trigonal La2Pt3NiIn2(11-20) surface (space group P3m1, #156), 9.1 Å thick layer / PBEsol / E_surf 1.16 J m⁻²
cubic HfRhNiSn(1 1 0) surface (space group F-43m, #216), 6.7 Å thick layer / OFR2 (remark: doubtful: it includes the strain energy of another functional's geometry) / E_surf 1.51 J m⁻²
tetragonal TiRu3Al2(1 0 1) surface (space group P4/mmm, #123), 11.4 Å thick layer / LDA (remark: doubtful: it includes the strain energy of another functional's geometry) / E_surf 3.08 J m⁻²
Pd2Te (space group I4/mmm), (001) surface, 16.5 Å film / rev-vdW-DF2 (remark: doubtful: it includes the strain energy of another functional's geometry) / E_surf 1.36 J m⁻²
orthorhombic TiMn2Pt3(0 1 0) surface (space group Cmmm, #65), 5.9 Å thick layer / r2SCAN (remark: not the ground state; doubtful) / E_surf 2.01 J m⁻²
Ba3MnSb2O6 (space group P-3m1), (10-10) surface, 10.0 Å film / HSE06 (remark: doubtful: it includes the strain energy of another functional's geometry) / E_surf 0.28 J m⁻²
monoclinic LiTiSi2O6(0 0 1) surface (space group C2/c, #15), 7.4 Å thick layer / r2SCAN / E_surf 1.72 J m⁻²
Pb2CdSeTe2 (space group Imm2), (010) surface, 9.3 Å film / HSE06 (remark: doubtful: it includes the strain energy of another functional's geometry) / E_surf 0.18 J m⁻²
tetragonal TiVO4(1 0 0) surface (space group I41md, #109), 9.7 Å thick layer / LDA+U (remark: doubtful: it includes the strain energy of another functional's geometry) / E_surf 0.91 J m⁻²
monoclinic Pd5Al2(0 0 1) surface (space group C2/c, #15), 7.1 Å thick layer / PET-MAD-S 1.6 (machine-learned potential) / E_surf 1.71 J m⁻²
Sr2RhZn (space group R3m), (11-20) surface, 8.6 Å film / r2SCAN+D3(BJ) / E_surf 0.81 J m⁻²
orthorhombic ScCuSnS3(1 1 0) surface (space group Cmc21, #36), 7.2 Å thick layer / r2SCAN+SOC (remark: doubtful: it includes the strain energy of another functional's geometry) / E_surf 0.44 J m⁻²
hexagonal Ni2Si(10-10) surface (space group P-62m, #189), 22.1 Å thick layer / HSE06 (remark: doubtful: it includes the strain energy of another functional's geometry) / E_surf 2.29 J m⁻²
CdSn3Se4 (space group P4/mmm), (110) surface, 11.8 Å film / r2SCAN / E_surf 0.12 J m⁻²
orthorhombic Sr3MgIn(0 1 0) surface (space group Cmcm, #63), 11.0 Å thick layer / PBEsol / E_surf 0.36 J m⁻²
hexagonal Pd3In(0001) surface (space group P63/mmc, #194), 11.3 Å thick layer / PBEsol / E_surf 1.43 J m⁻²